Computed values

Task: estimate the DFT (r2SCAN) result for Os4ZnAl6Si in P2.
Answer: bulk modulus 211 GPa

Task: estimate the DFT (r2SCAN) result for ordered Ba1.5Sr1.5BeO4 in C2, no. 5.
Answer: formation energy -2.9 eV/atom

Q: What does DFT (r2SCAN) give for ZrC in P63/mmc?
A: The magnetic moment is 0.0 μB/atom.

Q: What does r2SCAN+rVV10 give for LaTh2SbTe2 in P-3m1?
A: The bulk modulus is 76 GPa.